Calculated properties

DFT (LDA) gives SrNbO3 (Pnma) a density of electronic states g(E) within roughly 0.4 eV on either side of the Fermi level of 0.273 states/eV per atom.
DFT-r2SCAN predicts that the (11-20) facet of barium zinc oxysulfide (BaZnOS) (P3m1) (6.0 Å thin film) has a surface energy per unit area of 0.52 J/m^2.
DFT (LDA) predicts that a (10-10)-oriented Mg3Ir2RhGa3 surface (P-62m) (12.6 Å thin film) has a vacuum work function of 4.10 eV.
rev-vdW-DF2 predicts that a (110)-oriented MgHf2Zr surface (P4mm) (4.4 Å thin film) has a theoretical VBM–CBM gap of 0.00 eV.
r²SCAN+rVV10 gives Cd-site Mg (Mg_{Cd}) in cadmium indium oxide (CdIn2O4) (I41/amd) (1 out of 4) a substitutional energy of -2.97 eV.
vdW-DF predicts that a (110)-oriented TiTaMo3 surface (Fmm2) (10.4 Å thin film) (remark: doubtful: the average over energy may be far from the value at the Fermi level itself, and can even change the other way) has a density of electronic states g(E) within roughly 0.2 eV on either side of the Fermi level of 1.006 states/eV per atom.
DFT-HSE06 gives a (101)-oriented CaLaCo4P4 surface (P4/mmm) (3.5 Å thin film) a theoretical VBM–CBM gap of 0.00 eV.
DFT-r2SCAN gives Pt2AuCu9 (P4/mmm) a unit-cell edge length a of 3.707 angstrom and a cell length c of 11.06 angstrom.